First-principles data

[r²SCAN+rVV10 shifted to the HSE06 gap] RbPuSnI6 [P312]: theoretical E_onset − Eg = 0.08 eV, direct absorption edge (α = 10 μm⁻¹) = 4.44 eV, optical absorption coefficient for vertical transitions at a wavelength of 589 nm = 0.00 per μm, ideal solar cell efficiency for a 0.5 μm thick absorber with direct absorption only = 7.5 %
[DFT-r2SCAN] La3Ir2 [R-3]: partial DOS of La 5d states at EF per eV and La atom = 0.84, partial DOS of La 4f states at EF per eV and La atom = 0.087, partial DOS of Ir 5d states at EF per eV and Ir atom = 0.24
[r²SCAN+rVV10] Ag8TeBr6 [R-3]: volume per atom = 24.5 Å3/atom
[DFT-r2SCAN] Bi2In3O8 [C2/m] (remark: metallic, and in good metals electrons carry most of the heat): ratio of bulk to shear moduli (K/G) = 3.76, vl = 4.62 km s⁻¹, sound velocity vT (shear mode) = 2.05 km s⁻¹, mean sound velocity vm = 2.31 km s⁻¹, Debye characteristic temperature = 282 K, minimum lattice thermal conductivity κ_min = 0.81 W/(m·K)
[DFT-r2SCAN] La2Cu15Al2 [R-3m]: formation energy per atom = -0.14 eV per atom
[DFT-r2SCAN] Hf2Zr3Rh [Cmmm]: hyperbolic window width = 0.00 eV, average imaginary part of the interband relative permittivity (800–2500 nm) = 49
[DFT-r2SCAN] Ag2PbRhF8 [P2/m]: magnetic moment per atom = 0.08 μB/atom
[r²SCAN+U] MnF3 [P4/m]: magnetic moment per atom = 1.00 μB/atom
[r²SCAN+rVV10] C6H2Br2ClF [P21/c]: density-of-states mass of conduction electrons = 4.9 m₀, effective density of states in the conduction band at 300 K = 2.7e+20 per cm³, energy separation between the two lowest conduction bands = 0.00 eV, hole effective mass = 4.9 m₀, valence-band density-of-states effective mass = 8.5 m₀, effective density of states for holes at T = 300 K = 6.2e+20 per cm³
[r²SCAN+rVV10] Ba7Te5Se [Cmcm]: magnetic moment per atom = 0.08 μB/atom
[DFT-HSE06] GaVO4 [I-4]: theoretical minimum vertical gap between the valence and conduction bands = 5.27 eV, theoretical band gap including spin-orbit coupling = 5.01 eV
[r²SCAN+U] orthoferrite EuFeO3 [Pnma]: shear modulus G = 83.2 GPa, Young's modulus = 217 GPa, Poisson's ratio = 0.30, crystallographic density Dx = 7.31 g/cm3, K = 183 GPa, universal anisotropy index (5G_V/GR + KV/KR − 6) = 0.16; vs observed: density 7.333 g/cm³ (perovskite, from unit-cell volume)